{"formula": "GeSnO3", "sg": "#221", "xc": "DFT (PBE)", "formation energy from the elements [eV/atom]": -1.0}